DFT results

Task: estimate the DFT (PBEsol) result for the (101) facet of manganese cobalt gallium carbide (Mn$_2$Co$_4$Ga$_2$C) (I4/mmm) (16.8 Å thin film).
Answer: WF 4.95 eV

Task: estimate the r²SCAN+D3(BJ) result for a sheet of InAlS2Se (Cmc21) (1 layer).
Answer: electron affinity 4.44 eV

Task: estimate the r²SCAN+rVV10 result for a Pb substitutional on Sb ($\mathrm{Pb_{Sb}}$) (7-fold site) in barium antimonide (Ba$_5$Sb$_4$) (P2$_1$/c) (sublattice concentration 1/16) (remark: doubtful: it includes the strain energy of another functional's geometry).
Answer: substitutional energy 1.94 eV

Task: estimate the rMS-RPBEl result for a Bi substitutional on Nb ($\mathrm{Bi_{Nb}}$) (site 1 of 2) in hafnium zirconium niobium sulfide (Hf$_2$ZrNb$_2$S$_{10}$) (P3m1) (sublattice concentration 1/6).
Answer: density of states N(E) averaged over approximately E$_F$ ± 0.4 eV 0.339 states/eV per atom

Q: What does HSE06 hybrid DFT give for the (11$\bar{2}$0) facet of hafnium sulfide (Hf$_2$S$_3$) (R$\bar{3}$) (12.1 Å thin film) (remark: doubtful: it includes the strain energy of another functional's geometry)?
A: The surface energy σ is 0.80 J m-2.

Q: What does r2SCAN meta-GGA give for As substituting for P in NaHgPO4 (Cmcm) (1 in 4)?
A: The theoretical maximum bandgap in the neighbourhood of the Fermi energy is 2.083 eV and the theoretical energy separation between the highest filled and lowest empty states is 2.083 eV.

Task: estimate the r²SCAN+D3(BJ) result for Cl substituting for Se (site 2 of 3) in Pd3NiSe8 (C2/m) (1 in 24).
Answer: substitutional energy -0.33 eV

Task: estimate the DFT (PBEsol) result for a Sb substitutional on P ($\mathrm{Sb_{P}}$) (site 3 of 3) in In$_7$NP$_6$ (Cm) (sublattice concentration 1/12).
Answer: theoretical energy separation between the highest filled and lowest empty states 0.000 eV

Q: What does DFT (PBEsol) give for Sn substituting for Sb in RbKNaSb (F-43m) (1 in 8)?
A: The M$_{tot}$ per cell is 1 μB and the maximum spin magnetic moment on a single atom is 0.406 μB.

Task: estimate the r2SCAN meta-GGA result for a Cu substitutional on Ag ($\mathrm{Cu_{Ag}}$) (site 2 of 2) in Ag-Al compound AgAl$_5$ (P3m1) (sublattice concentration 1/8).
Answer: density of states N(E) averaged over approximately E$_F$ ± 0.4 eV 0.345 states/eV per atom

Task: estimate the r2SCAN meta-GGA result for a Zn substitutional on Pt ($\mathrm{Zn_{Pt}}$) in L12 VPt$_3$ (sublattice concentration 1/24).
Answer: substitutional energy -0.19 eV

Q: What does HSE06 hybrid DFT give for Cl substituting for Br in Y3O4Br (Cmcm) (1 in 4)?
A: The theoretical maximum bandgap in the neighbourhood of the Fermi energy is 5.802 eV and the theoretical energy separation between the highest filled and lowest empty states is 5.802 eV.

Q: What does vdW-DF-C09 give for molybdenum indium oxide (MoInO$_4$) (Cmmm)?
A: The maximum spin magnetic moment on a single atom is 0.843 μB.

Q: What does r2SCAN meta-GGA give for neutral antisite P on the S sublattice ($\mathrm{P_{S}}$) in NaPdPS$_4$ (Fmmm) (28-atom host supercell)?
A: The mean outward NN displacement Δr around the defect is 0.017 Å and the maximum change in position of a host atom is 0.165 Å.

Q: What does v2-sregTM give for magnesium scandium oxide (Mg$_3$Sc$_6$O) (R$\bar{3}$m)?
A: The density of states N(E) averaged over approximately E$_F$ ± 0.4 eV is 1.295 states/eV per atom.

Q: What does HSE12s+SOC give for Al$_5$AsSb$_4$ (Imm2)?
A: The theoretical energy band gap is 1.39 eV.